AuSbTe2 [P3m1]
functional: DFT (PBEsol)
V/N: 33.9 Å^3/atom

tetragonal HfZrNb2O8 (hafnium zirconium niobium oxide) [P-4m2, tetragonal], (001) in-plane biaxial strain of +3%
functional: DFT (PBE)
V/N: 11.6 Å^3/atom

zinc-blende SnSi, Pmm2 configuration, 100% heteroatomic pairs
functional: GFN1-xTB (tight binding)
V/N: 27.4 Å^3/atom

HfZr2GeO8 [Cm]
functional: DFT (r2SCAN)
V/N: 13.3 Å^3/atom

trigonal Hf2SSe3 [P3m1, trigonal], uniaxially strained by +2.4% along [11-20]
functional: PBE+D3(BJ)
V/N: 23.9 Å^3/atom

orthorhombic MnCoF4 (manganese cobalt fluoride) [Cmm2, orthorhombic], uniaxially strained by -0.8% along [010]
functional: DFT (PBE)
V/N: 12.7 Å^3/atom

rhombohedral PbBi6Se10 (lead bismuth selenide) [R-3m, rhombohedral]
functional: PET-OMat-S+D3(BJ) (machine-learned potential)
V/N: 28.3 Å^3/atom

tetragonal intermetallic SrSnPb2 [P4/mmm, tetragonal]
functional: PBE+D3(BJ)
V/N: 30.5 Å^3/atom

trigonal HfZrAlN3 (hafnium zirconium aluminum nitride) [P3m1, trigonal]
functional: DFT (PBEsol)
V/N: 10.6 Å^3/atom

orthorhombic Si2CGe [Pmm2, orthorhombic]
functional: GFN1-xTB (tight binding)
V/N: 16.9 Å^3/atom

tetragonal intermetallic RuNiGaAl [P4mm, tetragonal], (001) in-plane biaxial strain of -3%
functional: PET-OMAD-S (machine-learned potential)
V/N: 12.2 Å^3/atom

YRe2SiC [Cmcm], at 2 GPa
functional: DFT (PBE)
V/N: 15.5 Å^3/atom

rhombohedral Mn2TlIn3O8 (manganese thallium indium oxide) [R3m, rhombohedral]
functional: PBE+U
V/N: 14.0 Å^3/atom

rhombohedral Al4C2Ge [R3m, rhombohedral], pressurized to 8 GPa
functional: PET-OMat-S (machine-learned potential)
V/N: 13.4 Å^3/atom

monoclinic Hf2ZrTi3H6 (hafnium zirconium titanium hydride) [Pm, monoclinic], uniaxially strained by -1.2% along [001]
functional: DFT (PBE)
V/N: 11.3 Å^3/atom

rhombohedral Hg2TeS [R-3m, rhombohedral]
functional: DFT (PBE)
V/N: 25.3 Å^3/atom

monoclinic Mo4Nb2N3 (molybdenum niobium nitride) [C2/m, monoclinic]
functional: DFT (PBE)
V/N: 12.7 Å^3/atom

hexagonal Ni4SeTe3 [P-6m2, hexagonal]
functional: DFT (PBE)
V/N: 17.7 Å^3/atom

rhombohedral TaNb3VN5 (tantalum niobium vanadium nitride) [R3m, rhombohedral], pressurized to 8 GPa
functional: PET-MAD-S 1.6 (machine-learned potential)
V/N: 10.1 Å^3/atom

rhombohedral ZrVSiN [R3m, rhombohedral]
functional: DFT (PBE)
V/N: 13.7 Å^3/atom

rhombohedral CaZrAs2 (calcium zirconium arsenide) [R-3m, rhombohedral]
functional: DFT-LDA
V/N: 21.6 Å^3/atom

BaCa2Bi2 [P-3m1]
functional: DFT (PBEsol)
V/N: 39.5 Å^3/atom

Cd2ZnCl6 [C2/m]
functional: PET-MAD-S 1.6+D3(BJ) (machine-learned potential)
V/N: 23.5 Å^3/atom

trigonal In2GaSb3 (indium gallium antimonide) [P3m1, trigonal], (0001) in-plane biaxial strain of +1%
functional: MACE-MPA-0 (machine-learned potential)
V/N: 34.5 Å^3/atom